Computed values

At the HSE06 level, the CaZrP (100) surface (P4/nmm) (14.4 Å slab) (remark: doubtful: it includes the strain energy of another functional's geometry) shows a surface energy of 1.24 J/m^2.

According to r2SCAN, the Mg2Pd (101) surface (I4/mcm) (6.3 Å slab) has a surface energy of 1.09 J/m^2.

At the HISS level, the Pb2O3 (001) surface (Pnma) (5.9 Å slab) (remark: doubtful: it includes the strain energy of another functional's geometry) shows a surface energy of 0.29 J/m^2.

At the WC level, the Zr2Ti2C3 (001) surface (C2/m) (5.3 Å slab) (remark: doubtful: it includes the strain energy of another functional's geometry) shows a surface energy of 2.34 J/m^2.

At the SevenNet-l3i5 (machine-learned potential) level, the BaNiRuGe2 (100) surface (I-4m2) (6.1 Å slab) shows a surface energy of 0.86 J/m^2.

According to PBEsol, the (100) surface of CaRh2Si2 (I4/mmm) (8.1 Å film) has a surface energy of 1.85 J/m^2.

According to PBEsol, the Ti3Nb (010) surface (Amm2) (7.9 Å slab) has a surface energy of 2.03 J/m^2.

At the r2SCAN level, the Y2Ni2Ga (100) surface (Immm) (8.3 Å slab) shows a surface energy of 1.45 J/m^2.